Crystal & Space group & Theory & ΔE$_f$ [eV atom⁻¹] & measured \\
\hline
Na$_2$CaO$_2$ (sodium calcium oxide) & P-3m1 & DFT-PBEsol & -1.9 & - \\
Ta-Ir-Cu compound TaIrCu & Imm2 & SevenNet-0 (machine-learned potential) & -0.3 & - \\
HgSe (mercury selenide) & P4$_2$/mnm & PET-MAD-S 1.6 (machine-learned potential) & -0.2 & HgSe (F-43m): formation enthalpy = -10.35 kcal/mol (298 K) \\
AgAu3Al4 & I4mm & DFT-PBEsol & -0.3 & - \\